First-principles data

When Mn6Zn7 (space group R-3m, #166) is calculated with PBEsol (remark: not the ground state; doubtful: two programs disagree under PBEsol), the net magnetic moment μ is 0.83 Bohr magnetons per atom.
We ran AM05 on Tl2MoBr5I (space group I4mm, #107) and found that its net magnetic moment μ is 0.22 Bohr magnetons per atom.
When Mn2CuAu3 (space group Cmmm, #65) (shear strain of +1.2% between the [001] and [100] directions) is calculated with PBEsol, the net magnetic moment μ is 0.00 Bohr magnetons per atom.
We ran r2SCAN on Y2Ni3MnGe4 (space group P-4m2, #115) and found that its net magnetic moment μ is 0.36 Bohr magnetons per atom.
We ran optB86b-vdW+SOC on NbCo4Ge3 (space group I4/mmm, #139) and found that its net magnetic moment μ is 0.30 Bohr magnetons per atom.
We ran PBEsol+SOC on MnCdAl2 (space group I4/mmm, #139) (lattice parameters set to MnGaAl2 values) and found that its net magnetic moment μ is 0.26 Bohr magnetons per atom.
When Ir7Ni (space group Fm-3m, #225) (uniaxial strain ∥ [110]: +3%, transverse dimensions constant) is calculated with r2SCAN, the net magnetic moment μ is 0.33 Bohr magnetons per atom.
We ran vdW-DF on RuCoCuAl (space group P4mm, #99) and found that its net magnetic moment μ is 0.34 Bohr magnetons per atom.